DFT results

Sn2InN (R3m) by r2SCAN → density of states within about 0.2 eV of the Fermi level 0.355 states/eV per atom, mean Fermi velocity 8.640 10⁵ m/s